Calculated properties

C13H11N3O2 (Cc, monoclinic) was studied in r2SCAN+rVV10, where its mean Bader basin volume V_Bader of C equals 10.7 Å^3, its mean Bader basin volume V_Bader of H equals 5.9 Å^3, its mean Bader basin volume V_Bader of O equals 15.8 Å^3 and its mean Bader basin volume V_Bader of N equals 11.3 Å^3. AgPd2Sr2 (C2/c, monoclinic) was studied in r2SCAN, where its orbital-resolved DOS at E_F for Sr 4d (eV⁻¹ per Sr atom) equals 0.30, its orbital-resolved DOS at E_F for Pd 4d (eV⁻¹ per Pd atom) equals 0.091 and its orbital-resolved DOS at E_F for Ag 4d (eV⁻¹ per Ag atom) equals 0.032. Al3RuY3Ge2 (P-62m, hexagonal) was studied in r2SCAN, where its plasma frequency ω_p equals 1.65 eV, its root-mean-square Fermi velocity equals 2.80 ×10⁵ m/s, its bulk resistivity × electron mean free path equals 54.0 ×10⁻¹⁶ Ω m², its ω_p,min equals 1.36 eV, its max. plasma freq. equals 2.12 eV and its figure of merit ρλ along the optimal transport axis equals 33.3 ×10⁻¹⁶ Ω m². Within r2SCAN+rVV10, CuCe2RbTe4 (Cmcm, orthorhombic) is found to have a V/N of 34.2 Å³/atom. Within r2SCAN shifted to the HSE06 gap, ThLi2K2S4 (C2/m, monoclinic) is found to have a direct-transition absorption onset at α = 1 × 10⁴ cm⁻¹ of 3.80 eV, a calculated E_onset − E_g of 0.30 eV, a direct-transition absorption onset at α = 10 × 10⁴ cm⁻¹ of 4.23 eV, a coefficient of direct absorption for 589 nm light of 0.00 per μm and a theoretical maximum power conversion efficiency of a 0.5 μm thick solar cell from direct absorption of 0.4 %. Al12Au7Y2 (P-3, trigonal) was studied in r2SCAN, where its reflectance (λ = 450 nm) equals 58 %, its reflectance (λ = 550 nm) equals 59 %, its reflectance (λ = 633 nm) equals 61 % and its reflectance (λ = 650 nm) equals 61 %. Al3ZnPt4Sr2 (P-4m2, tetragonal) was studied in r2SCAN, where its single-crystal elastic constant C11 equals 151 GPa, its single-crystal elastic constant C12 equals 60.9 GPa, its single-crystal elastic constant C13 equals 93.8 GPa, its single-crystal elastic constant C33 equals 142 GPa, its single-crystal elastic constant C44 equals 36.6 GPa and its single-crystal elastic constant C66 equals 2.0 GPa. Within r2SCAN, In2AuCu (Amm2, orthorhombic) is found to have a 3d-projected electron count per Cu site in the occupied bands of 9.7, a Cu 3d-band center vs. E_F (occupied states) of -3.02 eV, a 5d-projected electron count per Au site in the occupied bands of 9.6, an Au 5d-band center vs. E_F (occupied states) of -5.21 eV, a 5s-projected electron count per In site in the occupied bands of 1.3 and an In 5s-band center vs. E_F (occupied states) of -5.16 eV. Hg2TlKF8 (P2/m, monoclinic) was studied in r2SCAN, where its energy offset between the first and second valence bands equals 0.00 eV. Within r2SCAN, Er6Zn23 (Fm-3m) is found to have a L* (CIELAB colour) of 82, an a* coordinate in CIELAB color space of 0.00, a CIELAB yellow-blue coordinate b* of 1 and a chroma in the CIE L*a*b* colour space of 1. Tl6Hg2Sb (P-62m, hexagonal) was studied in r2SCAN, where its mean Bader basin volume V_Bader of Hg equals 30.5 Å^3, its mean Bader basin volume V_Bader of Tl equals 30.6 Å^3 and its mean Bader basin volume V_Bader of Sb equals 31.7 Å^3. Cr2TbKO8 (P2_12_12_1, orthorhombic) was studied in r2SCAN, where its 2p-projected electron count per O site in the occupied bands equals 4.7 and its centroid of the occupied O 2p PDOS (E_VBM = 0) equals -2.00 eV. MgCoFe2Ti3P6O24 (P1, triclinic) was studied in HSE06, where its maximum magnitude of the atomic-sphere moment μ(Fe) equals 3.47 μ_B, its maximum magnitude of the atomic-sphere moment μ(Co) equals 2.60 μ_B and its maximum magnitude of the atomic-sphere moment μ(Ti) equals 0.68 μ_B. Within r2SCAN, Hf3BaN4 (P6_3/mmc, hexagonal) is found to have a formation energy per atom of -1.68 eV/atom. Within r2SCAN, ZrNbAlC (P-6m2) is found to have a V/N of 15.8 Å³/atom. NiLaAs (P6_3/mmc, hexagonal) was studied in r2SCAN, where its As 4s-band center vs. E_F (occupied states) equals -11.23 eV, its 4p-projected electron count per As site in the occupied bands equals 3.8 and its As 4p-band center vs. E_F (occupied states) equals -3.40 eV.